Ge-Ge bond cleavage by HF in the germanium cluster model GeH2F-GeH3 in water, associative attack at 1 molar etchant, with 3 more water molecules included explicitly; ωB97M-V/C-PCM//B3LYP-D4 (remark: this method missed its lab check; in ωB97M-V/SMD it lies below a neighboring minimum, so is no barrier from that side); free energy of TS1 with respect to the isolated reactants at 25 °C (Ge–F formation with 2 H transfers) 49.6 kJ mol⁻¹
exchange reaction MoF5(g) + AlH3(g) → MoHF4(g) + AlH2F(g); CCSD(T)//ωB97X-D3(BJ) (remark: not checked against measurements); heat of reaction ΔH at 298 K -108.4 kJ mol⁻¹
wurtzite gallium nitride, V_N–Ca_Ga complex, total spin moment of 0 μB in the +2 charge state and 1 μB in the +1 charge state; DFT (r2SCAN) (remark: such values missed their lab check); Franck–Condon energy E_FC in final charge state +2, from the ground-state geometry of initial charge state +1 0.70 eV; Huang–Rhys factor on the q = +2 potential energy surface, starting from the q = +1 structure 32; effective phonon frequency ħΩ for charge state +2 in the +2/+1 configuration coordinate diagram 18 meV; Franck–Condon energy E_FC in final charge state +1, from the ground-state geometry of initial charge state +2 0.85 eV; Huang–Rhys factor on the q = +1 potential energy surface, starting from the q = +2 structure 36; effective phonon frequency ħΩ for charge state +1 in the +2/+1 configuration coordinate diagram 20 meV
reaction CBr2I2⁺(g, rearranged) → CBr2I⁺(g) + I(g); ωB97M-V//ωB97X-D3(BJ) (remark: not checked against measurements); ΔE_diss(0 K) 0.12 eV
antimony–iridium neutral-atom pair in isolation, lowest state found, head-on (180° c.m. scattering), c.m. energies; scalar-relativistic MP2 (remark: not checked against measurements; lacks spin-orbit coupling, which matters here); minimum approach distance at an energy of 1 eV 1.853 Å; minimum approach distance at an energy of 3 eV 1.802 Å; minimum approach distance at an energy of 10 eV 1.681 Å; minimum approach distance at an energy of 30 eV 1.507 Å; minimum approach distance at an energy of 100 eV 1.259 Å; minimum approach distance at an energy of 300 eV 1.010 Å
one Ne atom on free-standing monolayer 1H-WSe2 with two Se vacancies, one in each face and as close as they can be; transition-state theory on r²SCAN+rVV10 (remark: not checked against measurements; bonds of the sheet break open; new bonds form within the sheet; rough, by a factor of ten or more; no tunnelling); log10(rate/s⁻¹) for single-pore barrier crossing from the gas (p = 1 bar, T = 25 °C) -74.1; log10 of the permeation rate prefactor (s⁻¹ per pore, from the gas phase at 1 bar, 25 °C) 6.2; log10(rate/s⁻¹) for single-pore barrier crossing from the gas (p = 1 bar, T = 400 °C) -29.2; log10 of the permeation rate prefactor (s⁻¹ per pore, from the gas phase at 1 bar, 400 °C) 6.4
an isolated pair of neutral Sn and Te atoms, lowest electronic state found, relative to the separate atoms; scalar-relativistic PBE0 (remark: not checked against measurements); potential energy of interaction with the atoms 1.4 Å apart 53.12 eV; potential energy of interaction with the atoms 1.5 Å apart 34.74 eV; potential energy of interaction with the atoms 1.6 Å apart 22.22 eV; potential energy of interaction with the atoms 1.8 Å apart 7.497 eV; potential energy of interaction with the atoms 2 Å apart 0.420 eV; potential energy of interaction with the atoms 2.2 Å apart -2.746 eV
(0001) surface of β-Si3N4 with 6.0 OH and 6.0 NH groups per square nanometre, aniline adsorbed, in-plane cell area 1.50 nm²; transition-state theory on r²SCAN+rVV10 (remark: not checked against measurements; the slab has a lower form); Arrhenius E_des for intact molecular desorption at 250 °C 0.66 eV; log10 A (s⁻¹), molecular desorption, 250 °C 17.1; log10 of the rate coefficient for molecular desorption in s⁻¹ at 150 °C 9.1; log10 of the rate coefficient for molecular desorption in s⁻¹ at 250 °C 10.7; log10 of the rate coefficient for molecular desorption in s⁻¹ at 350 °C 11.7; log10 of the rate coefficient for molecular desorption in s⁻¹ at 450 °C 12.4
the reaction (EtCp)* + O* → cyclo[C(CHCH3)CHCHCHCH]* + OH* on Co(0001); rev-vdW-DF2 (remark: not checked against measurements); ΔE of reaction with adsorbates at infinite separation 0.12 eV
InGaZnO4 (amorphous, low density, 4.75 g/cm³), O atom (bonded to 2 Ga and 1 Zn; 3.94 Å from the defect) at an O vacancy (charge 0; the missing O was bonded to 3 In; nearest metals In at 1.7 Å, In at 1.9 Å, In at 2.0 Å, Zn at 3.1 Å and Zn at 3.4 Å); DFT (r2SCAN) (remark: not checked against measurements; a learned potential made the glass; with the core hole its sign may differ); O 1s binding energy shift without final-state effects, relative to the O average in the defect-free film -0.08 eV; initial-state O 1s core-level binding energy shift relative to the same atom in the defect-free structure 0.03 eV
Cu(CF3C(O)CC(CF3)O)* → Cu* + CF3C(O)CC(CF3)O* on Cu(111); harmonic transition-state theory on r²SCAN+rVV10//rev-vdW-DF2 (remark: the same calculation in rev-vdW-DF2 missed its lab check on barriers); log10 k_fwd (s⁻¹) at 200 °C 9.8; log10 k_fwd (s⁻¹) at 300 °C 10.2; log10 k_fwd (s⁻¹) at 400 °C 10.5; 300 °C reverse rate constant per site at unit coverages, log10(k/s⁻¹) 12.5
CI2 + H channel of gas-phase CHI2 dissociation; B2GP-PLYP-D3(BJ)//ωB97X-D3(BJ) (remark: not checked against measurements); bond dissociation energy (BDE) at 0 K 3.85 eV
an isolated pair of neutral Li and Ne atoms, lowest electronic state found, relative to the separate atoms; scalar-relativistic LDA (remark: not checked against measurements); potential energy of interaction with the atoms 0.6 Å apart 69.62 eV; potential energy of interaction with the atoms 0.7 Å apart 42.65 eV; potential energy of interaction with the atoms 0.8 Å apart 25.53 eV; potential energy of interaction with the atoms 0.9 Å apart 15.14 eV; potential energy of interaction with the atoms 1 Å apart 8.923 eV; potential energy of interaction with the atoms 1.1 Å apart 5.237 eV
amorphous In-Zn oxide (In:Zn = 2:1), O atom (neighbours Zn at 1.97 Å (which has 4 O), In at 2.20 Å (5 O), In at 2.27 Å (7 O), In at 2.37 Å (6 O); 2.76 Å from the defect) at an O vacancy (charge +2; the missing O was bonded to 3 In; nearest metals In at 2.1 Å, In at 2.6 Å, In at 3.4 Å, In at 3.5 Å and In at 3.5 Å); LAK ΔSCF on r²SCAN geometries (remark: not checked against measurements; a learned potential made the glass; without the cell's charged background, about 0.2 eV higher per unit of positive charge); O 1s core-level binding energy shift relative to the O average in the defect-free film 0.13 eV
amorphous SiO2 with 4.1 OH per nm², tricarbonyl(trimethylenemethane)ruthenium adsorbed on a full inhibitor layer of (tert-butyl)(dimethylamino)dimethylsilane (bound by SiMe2(tBu)(NMe2) + H* → SiC6H15* + C2H7N; 2.1 per nm²), 1.45 nm² cell; r²SCAN+rVV10 (remark: one patch of a glass that a learned potential made; the slab has a lower form); shortest H–O distance between the molecule and the surface (H in the molecule, O in the surface) 2.43 Å; precursor Ru height above the top non-hydrogen atom of the undisturbed layer 0.4 Å; Bader charge of the adsorbate -0.02 e
rutile TiO2 with 2 Y for Ti and 1 O vacancy in 12 formula units, lowest arrangement found, stress-free, space group P1; DD-PBE0 on r²SCAN+rVV10 geometries (remark: not checked against measurements; the rutile cell can't hold a distortion that may lower it); theoretical VBM–CBM gap 3.6 eV
gaseous InH2Br⁺, doublet, cation of: bromodihydridoindium; ωB97X-D3(BJ); harmonic wave number ν̃ of vibration 1 of 6 in order of increasing energy 130 cm⁻¹; harmonic wave number ν̃ of vibration 2 of 6 in order of increasing energy 256 cm⁻¹; harmonic wave number ν̃ of vibration 3 of 6 in order of increasing energy 612 cm⁻¹; harmonic wave number ν̃ of vibration 4 of 6 in order of increasing energy 626 cm⁻¹; harmonic wave number ν̃ of vibration 5 of 6 in order of increasing energy 2009 cm⁻¹; harmonic wave number ν̃ of vibration 6 of 6 in order of increasing energy 2059 cm⁻¹
amorphous In-Ga-Zn oxide (In:Ga:Zn = 1:4:1), O atom (bonded to 1 In and 2 Ga at 1.89 to 2.22 Å), defect-free, quenched sample 2; HSE06 on r²SCAN geometries (remark: such values missed their lab check; a learned potential made the glass); oxygen-17 quadrupolar coupling C_Q 5.07 MHz
perovskite-type SrTiO3 in which hafnium replaces 1 of the titanium atoms in 4 formula units, (001) epi film, biaxial strain 0%, SG P1, pc axes a ≤ b, single domain, 0 K, const. strain; DFT (LDA) (remark: the same calculation in r2SCAN+rVV10 missed its lab check; for one orientation of the dopants; the cell is polar, so this may be a frozen ferroelectric's response; its symmetry isn't settled; omits the quantum motion that keeps real SrTiO3 non-polar); smallest principal static dielectric constant ε_s,min 61.7; principal static dielectric constant ε_2 (ε_1 ≤ ε_2 ≤ ε_3) 117; largest principal component of the total (electronic + ionic) static dielectric tensor 167
NCCN(ads) → CCN(ads) + N(ads) on the Ru(0001) surface; RPBE//rev-vdW-DF2 (remark: not checked against measurements); ΔE of reaction with adsorbates at infinite separation -1.38 eV
gas-phase reaction Al(CH3)2Br → Al(CH3)2 + Br; ωB97M-V//PBE0-D3(BJ) (remark: not checked against measurements); ΔH_rxn at 298 K 444.1 kJ mol⁻¹
[TiO(H2PO4)2(H2O)3](aq), distorted octahedral, singlet, ligand bound by 2 phosphoryl O, protonated at phosphoryl O ×4; ligand, in any protonation state: phosphate; ωB97M-V/SMD//B3LYP-D4 with no outer waters; HOMO eigenvalue -10.967 eV; lowest unoccupied molecular orbital (LUMO) energy (state may be diffuse) 0.437 eV; continuum solvation energy -209.5 kJ mol⁻¹; μ 12.15 D
H adsorbed on clean Al(100), coverage 6.3 nm⁻², removal of one surface atom as Al(g), 1.27 nm² slab cell; r²SCAN+rVV10 (remark: not checked against measurements; an upper bound); ΔE_removal at the most favorable site found, with any ligands drawn from the surface 4.41 eV
a-InZnO (In:Zn = 1:2), Zn atom (neighbours O at 1.93, 2.00 and 2.02 Å; H at 1.69 Å; nearest metal Zn at 3.06 Å; 1.69 Å from the defect) at an O vacancy holding one H (charge +1; as H on metal; the missing O was bonded to 3 In and 1 Zn; nearest metals Zn at 2.1 Å, In at 2.1 Å, In at 2.6 Å, In at 3.1 Å and In at 3.2 Å); DFT (r2SCAN) (remark: not checked against measurements; a learned potential made the glass; without the cell's charged background, about 0.2 eV higher per unit of positive charge; with the core hole its sign may differ); Zn 1s binding energy shift without final-state effects, relative to the Zn average in the defect-free film 0.28 eV; initial-state Zn 1s core-level binding energy shift relative to the same atom in the defect-free structure 0.57 eV